monoclinic In1 Zr2 [C2/m] was studied in MACE-MPA-0 (machine-learned potential), where its formation energy equals -0.23 eV per atom.
Within PBEsol, monoclinic Hf1 O7 Sc2 Si1 [Cm] is found to have a formation energy of -3.33 eV per atom.
AgIBr2 [C2/m] was studied in HSE06, where its formation energy equals -0.34 eV per atom.
Within r²SCAN, orthorhombic Al3 Hf2 Sc1 [Imma] is found to have a formation energy of -0.41 eV per atom.
tetragonal Co4 Sn6 Y1 [I4̄2m] was studied in LDA (remark: doubtful: it includes the strain energy of another functional's geometry), where its formation energy equals -0.36 eV per atom.
Within PET-OMat-S (machine-learned potential), monoclinic Pb1 Rb2 Se4 Sn2 [C2/m] is found to have a formation energy of -0.73 eV per atom.
Within HSE06, tetragonal Cs1 Na2 S4 Ta1 [I4̄2m] is found to have a formation energy of -1.32 eV per atom.
Within PBEsol, tetragonal Co1 Cr1 Ta1 V1 [I4/mmm] is found to have a formation energy of -0.08 eV per atom.
Ti2N2O [Cmc21] was studied in LDA (remark: doubtful: it includes the strain energy of another functional's geometry), where its formation energy equals -2.06 eV per atom.
Cs2KRbHg2Te2 [P4222] was studied in r2SCAN+D3(BJ) (remark: doubtful: it includes the strain energy of another functional's geometry), where its formation energy equals -0.91 eV per atom.
Within SG4, tetragonal Br2 Cl4 Cs1 Nb1 Rb1 [I4̄m2] is found to have a formation energy of -1.53 eV per atom.
Within r²SCAN, monoclinic Al3 Ir4 Sn3 [P2/m] is found to have a formation energy of -0.49 eV per atom.
Within PBEsol, orthorhombic Li1 S1 Se1 Tl1 [I2₁2₁2₁] is found to have a formation energy of -0.62 eV per atom.
Within PBEsol, monoclinic Co2 Fe5 Ni5 [C2/m] is found to have a formation energy of -0.01 eV per atom.
monoclinic Ga1 In6 P3 Sb4 [Cm] was studied in PET-MAD-S 1.6+D3(BJ) (machine-learned potential), where its formation energy equals -0.22 eV per atom.
Within LDA, orthorhombic Ge1 Sc2 Sn5 [Amm2] (remark: doubtful: it includes the strain energy of another functional's geometry) is found to have a formation energy of -0.31 eV per atom.
Within HSE06, orthorhombic Mn1 Re1 Ta2 [Pmma] is found to have a formation energy of -0.11 eV per atom.
Within SevenNet-0 (machine-learned potential), tetragonal N1 O1 Ti4 [I4₁md] is found to have a formation energy of -1.53 eV per atom.
orthorhombic In5 P2 Sb3 [Imm2] was studied in SCAN+rVV10 (remark: doubtful: it includes the strain energy of another functional's geometry), where its formation energy equals -0.18 eV per atom.
Rb2SnZn2Te4 [C2/m] was studied in r2SCAN+D3(BJ)+SOC (remark: doubtful: it includes the strain energy of another functional's geometry), where its formation energy equals -0.73 eV per atom.
Within PET-MAD-S 1.6+D3(BJ) (machine-learned potential), monoclinic Hf2 S5 Se1 Sn1 [Cm] is found to have a formation energy of -1.41 eV per atom.
Within r²SCAN, tetragonal Co1 Ir3 Mg4 Sn4 [I4̄2m] is found to have a formation energy of -0.30 eV per atom.
Within HSE06, orthorhombic Pb4 Se3 Te1 [Fmmm] is found to have a formation energy of -0.56 eV per atom.
orthorhombic Mg4 Sn3 [Immm] was studied in HSE06 (remark: doubtful: it includes the strain energy of another functional's geometry), where its formation energy equals -0.10 eV per atom.